Computed values

H⁺ dissociation from aqueous [TeO(H$_3$SiO$_4$)(OH)$_4$]⁻ to form [TeO$_2$(H$_3$SiO$_4$)(OH)$_3$]²⁻ (ligand, in any protonation state: silicate) was studied in PBE0-D3(BJ)/SMD//B3LYP-D4 with no outer waters and a literature proton hydration energy (remark: the same calculation in ωB97M-V/SMD missed its lab check; the method's mean absolute error on like measurements is 4.1 log units), where its pKa (25 °C) equals 16.1.
Within DFT-HSE06, an O vacancy with added N near the interface of orthorhombic Hf0.5Zr0.5O2(100) on amorphous Al2O3 (0.7 Å into the amorphous Al2O3 from interface 1) (remark: one site in one model; the defect moves or rebonds away from this site) is found to have a total spin magnetization in charge state +2 of 1 μ_B, a N–O bond length, the shortest bond of the N atom, in charge state +2 of 1.345 Å, an IAO-based partial atomic charge on N at total charge +2 of -0.36 e and a peak single-atom spin from Hirshfeld population analysis, on N, in the +2 charge state of 0.53 μ_B.